Simulation summary

We ran PBEsol on HSE06 geometries on In on Ga's site next to a vacancy of Ga in wurtzite GaN (P63mc) (charge 0, spin 3/2, about Cs symmetry, nucleus: Ga with 4 N at 1.92 to 1.95 Å, 5.2 Å from the atom with the most spin, mean of 2 alike) and found that its e²qQ/h for ⁶⁹Ga is 10.3 MHz and its integrated spin magnetization in the atom's Voronoi volume is -0.002 electrons.

When a Te substitutional on O in baddeleyite-type HfO2 (charge +1, spin 1/2, on the O site with 3 Hf at a mean 2.08 Å, about C1 symmetry, nucleus: Hf with 6 O at 2.02 to 2.26 Å and 1 Te at 2.93 Å, 2.93 Å from the atom with the most spin) is calculated with hybrid DFT (HSE06) (remark: this charge is never the stable one), the integrated spin magnetization in the atom's Voronoi volume is 0.024 electrons, the spin-up minus spin-down p occupation in the atom's PAW sphere is 0.001 electrons and the d-projected spin magnetization within the atom's PAW sphere is 0.013 electrons.